Within DFT-LDA, a sheet of ZrSn3S8 in P2/m (1L) is found to have an electron affinity of 6.16 eV.